| Crystal | System | Method | Remark | Cl vibrational frequency (frozen host, lowest of three modes) [cm⁻¹] | ν_2 of Cl (fixed host, ν_1 ≤ ν_2 ≤ ν_3) [cm⁻¹] | Highest of the three normal-mode frequencies of chlorine in a rigid host [cm⁻¹] |
|---|---|---|---|---|---|---|
| one additional Cl atom incorporated in an amorphous Al60Ti40 matrix | in one cell, at the most stable site, with nearby atoms Ti 2.34, Ti 2.34, Ti 2.45, Ti 2.63, Al 2.66 Å away | r²SCAN | a most stable site has a host atom moved to another place, and a lower one may have been missed; a learned potential made the glass | 189 | 209 | 343 |